DFT results

[HSE06 hybrid DFT] orthorhombic SiO(SeO3) (Pna21, no. 33): theoretical band gap = 5.8 eV
[r²SCAN, intrinsic part, bands filled at 300 K] Pa2PbC (R-3m): σSH (r2SCAN, spin ∥ spin current) = 353 ħ/e S/cm, spin Hall conductivity σSH from the r2SCAN meta-GGA = -456 ħ/e S/cm